Simulation summary

* free-standing HfO2 slab (parent phase: monoclinic P21/c, orientation: (-111), cation layers: 6), bare, doped with 1 Ta for Hf and 1 N for O per 44 Å² cell, dopants in the outermost cation layer: r2SCAN+rVV10 (remark: not checked against measurements) mean Ta ECoN 5.6, average bond length around tantalum 2.014 Å, average Bader charge of Ta 2.80 e, mean number of cations bound to N 4, average bond length around nitrogen 2.130 Å, average Bader charge of N -1.59 e
* wurtzite aluminum nitride in P63mc, complex formed by interstitial N and a substitutional B impurity at the Al site, charge +3, atom: N with 2 N at 1.30 to 1.35 Å and 1 B at 1.48 Å, part of the defect: r²SCAN net Bader charge on N in the ground state -0.48 e
* Al(CH3)2Br on the Al-terminated (110) surface of Al3Ta: detailed balance with unit sticking on RPBE//rev-vdW-DF2 (remark: the same calculation in rev-vdW-DF2 missed its lab check on binding energies) log10 of the thermal desorption rate constant k_des in s⁻¹ at 200 °C 11.9, log10 of the thermal desorption rate constant k_des in s⁻¹ at 300 °C 12.9, log10 of the thermal desorption rate constant k_des in s⁻¹ at 400 °C 13.6
* CH3O* → HCHO* + H* on the Al-terminated θ-CuAl2(001) surface: rev-vdW-DF2 d_TS(C-H), breaking bond 1.53 Å, transition-state imaginary-mode wavenumber with immobile slab atoms, sign dropped 1177 cm-1, total net Bader charge of the adsorbed species in the TS geometry -1.53 e, ZPE correction to the forward barrier -0.17 eV
* aqueous cleavage of the Si-O bond of Si(OH)2-O in the ring Si(OH)2O(SiH2O)4 (a cluster model of SiO2) by H3PO4, extra explicit waters: 3, etchant: 1 M, mechanism: associative: PBE0-D3(BJ)/SMD//B3LYP-D4 (remark: this method missed its lab check; in ωB97M-V/SMD it lies below a neighboring minimum, so is no barrier from that side) G(TS1) − G(separated reactants) for Si–O formation at 25 °C 48.1 kJ/mol
* gas-phase negative ion formation via e⁻ + SnBr3 → SnBr2⁻ + Br: PBE0-D3(BJ)//ωB97X-D3(BJ) (remark: not checked against measurements) 0 K thermochemical threshold energy -0.19 eV
* clean a-InGaZnO4 slab, C atom (bonded to H and 2 O) of intact adsorbed HCOOH, θ = 0.86 nm⁻²: PBEsol ΔSCF on r2SCAN+rVV10 geometries (remark: its lab check passed, but had no case like this; one small patch, and a learned potential made the glass; at best metastable, as a reacted form is lower; less sure, as electrons probably drifted into a level that the hole pulls down) C 1s BE (vs. E_vac of the adsorbate-free surface, one-point calibration to experiment) 294.84 eV
* an isolated pair of neutral He and N atoms, lowest electronic state found, spin-unrestricted: scalar-relativistic r2SCAN ⟨S²⟩ value at R = 1.2 Å 0.76, ⟨S²⟩ value at R = 1.3 Å 3.75, ⟨S²⟩ value at R = 1.4 Å 3.75, ⟨S²⟩ value at R = 1.5 Å 3.75, ⟨S²⟩ value at R = 1.6 Å 3.75, ⟨S²⟩ value at R = 1.8 Å 3.75
* amorphous In-Ga-Zn-O (In:Ga:Zn = 3:1:2), O atom (bonded to 1 In, 1 Ga and 2 Zn at 1.88 to 2.32 Å), defect-free quenched configuration #4: r²SCAN (remark: such values missed their lab check; a learned potential made the glass) ¹⁷O C_Q -2.49 MHz, EFG asymmetry parameter η 0.28
* alpha-alumina, Ag interstitial defect: r2SCAN with HSE06 band edges (remark: a lower state may be missing; the guest may have taken a host atom's site) ZPL energy for electron capture by the +2 charge state 5.35 eV, lattice relaxation energy for electron capture by the +2 charge state 1.38 eV, mean phonon energy of the q → q − 1 electron-capture transition with q = +2 77 meV, lower bound on the Huang–Rhys factor S for electron capture in charge state +2 18.1, classical CC-diagram barrier to nonradiative electron trapping by a defect of charge +2 2.85 eV, full width at half maximum of the emission band at 300 K for electron capture at charge +2 0.81 eV
* c-boron nitride, substitutional O impurity at the N site, charge +1, atom: N with 4 B at 1.53 to 1.58 Å, 2.5 Å from the defect: PBEsol ΔSCF on r2SCAN geometries (remark: such values missed their lab check) N 1s XPS chemical shift relative to the defect-free host 0.81 eV
* zinc blende gallium arsenide in F-43m, substitutional Ba impurity at the Ga site, relaxed off-site Ba configuration, -1 charge state: r²SCAN (remark: rough, as an atom is too loosely held to be harmonic) on-site spring constant k_min of barium in the most compliant direction 4.4 eV/Å², on-site force constant of Ba along the intermediate principal axis 4.4 eV/Å², largest eigenvalue of the on-site force-constant matrix of Ba 10.8 eV/Å²
* aqueous-phase Si–H bond breaking induced by OH⁻ in the Si(GeH3)F2–H cluster representing SiGe, extra explicit waters: 3, etchant: 1 M, mechanism: associative: LC-ωPBE-D3(BJ)/SMD//B3LYP-D4 (remark: this method missed its lab check; in ωB97M-V/SMD it lies below a neighboring minimum, so is no barrier from that side) free energy of the third transition state (2 hydrogen transfers) relative to the isolated reactants at 25 °C 18.1 kJ/mol
* Rh_4/1T-SnS2 (monolayer), lowest-energy isomer identified, without surface reaction: PBEsol (remark: the same calculation in r2SCAN+rVV10 missed its lab check; rests on an intact structure that is metastable against reacting with the surface; the flat form isn't level) binding energy per atom relative to isolated adatoms (positive = bound) -0.42 eV, E_form per atom (vs. bulk metal) 1.39 eV, average binding energy per atom of the supported cluster, free-atom reference (positive = bound) 5.29 eV
* amorphous Al2O3 on β-Ga2O3(-201), O atom (bonded to 3 Al at 1.75 to 1.85 Å; 1.1 Å into the amorphous Al2O3 from the interface) in a stack: HSE06 (remark: one small model of the interface; the glass has partly ordered) IAO partial charge on O in the ground state -0.88 e
* polar orthorhombic Hf0.5Zr0.5O2 (space group 29) with cation-site Gd at 6.25% and compensating O vacancies on 1.56% of the O sublattice, film orientation (001), biaxial strain +2%, alloy model: one Hf15Zr15Gd2O63 SQS, domain state: single, tensor axes: 1 = long axis, 3 = P direction from the fluorite reference: LDA (remark: not checked against measurements) stiffness coefficient C44 82 GPa, stiffness coefficient C55 72 GPa, stiffness coefficient C66 103 GPa
* amorphous In-Ga-O with In:Ga = 1:1, O atom (bonded to 2 In and 1 Ga; 3.83 Å from the defect) at interstitial H (charge +1; as a hydroxyl; nearest metals In at 2.7 Å, In at 2.7 Å, In at 2.9 Å, Ga at 2.9 Å and In at 3.0 Å): HSE06 on r2SCAN geometries (remark: such values missed their lab check; a learned potential made the glass) ¹⁷O C_Q 4.02 MHz
* As dangling bond with one As, one Ga and one In back-bond near the Al2O3/As-terminated In0.5Ga0.5As(001) interface, 1.4 Å into the In0.5Ga0.5As from interface 2, the lower As-terminated (001) face of In0.5Ga0.5As against Al2O3, total charge 0, reaction: among the atoms of As• + HF, a step that breaks As-H and forms As-H: r2SCAN+rVV10 (remark: one path at one site in one model; a more direct path may be much lower; more than one step, with one saddle converged; the products have a lower arrangement; not checked against measurements) activation energy for the reverse reaction, E_a,r 2.05 eV
* CF3COOH adsorbed on bare Rh(111), coverage 1.01 per nm², intact: r2SCAN+rVV10 (remark: this method missed its lab check) E_ads (negative for stable adsorption) -1.11 eV
* cubic copper (Cu) in Fm-3m, N_i migration: r2SCAN+rVV10 on rescaled r2SCAN geometries (remark: the same calculation in r2SCAN missed its lab check on diffusivities) E_m (3D diffusion, without ZPE) 1.13 eV, E_m for 3D diffusion (incl. r2SCAN ZPE) 1.10 eV
* CH3 adsorbed on the Si-terminated HfSi(210) surface (b < c < a): optB88-vdW//rev-vdW-DF2 (remark: the same calculation in rev-vdW-DF2 missed its lab check on binding energies) harmonic Gibbs free energy of adsorption at 10 Pa and 200 °C -0.61 eV, harmonic Gibbs free energy of adsorption at 10 Pa and 300 °C -0.36 eV, harmonic Gibbs free energy of adsorption at 10 Pa and 400 °C -0.12 eV
* a 5-layer stack of WS2 in AbA BaB CbC BaB AbA stacking, sites lettered from the bottom, anions in capitals: rev-vdW-DF2 (remark: not checked against measurements) V_2 − V_1 (mean electrostatic potential at each layer's atoms, layers numbered from the bottom) 8.8 mV, V_3 − V_2 (mean electrostatic potential at each layer's atoms, layers numbered from the bottom) 61.0 mV, V_4 − V_3 (mean electrostatic potential at each layer's atoms, layers numbered from the bottom) -61.0 mV, V_5 − V_4 (mean electrostatic potential at each layer's atoms, layers numbered from the bottom) -8.8 mV
* crystalline silicon (Fd-3m) with 7.7×10²⁰ cm⁻³ of bismuth impurities occupying 1.56% of the lattice sites, periodically repeated neutral impurity with -43m point symmetry, at the pure host's r2SCAN lattice constants: r²SCAN (remark: not checked against measurements) interatomic distance from Bi averaged over its first nearest neighbors (1NN) 2.621 Å, Bi off-centering distance 0.00 Å, average nearest-neighbor distance of the replaced atom in the undoped crystal 2.357 Å
* a free-standing (011) film of 8 cation layers cut from polar orthorhombic (Pca21) HfO2, polar axis c, with 3 HF taken up on each face per 37 Å² cell: one-shot HSE06 on r2SCAN+rVV10 orbitals and geometries (remark: this method missed its lab check; sensitive to the arrangement of H; the k-mesh can miss a band edge) bulk-referenced IP on the positive side of the polarization 7.56 eV, ionization energy from the bulk VBM at the negative polar surface 9.32 eV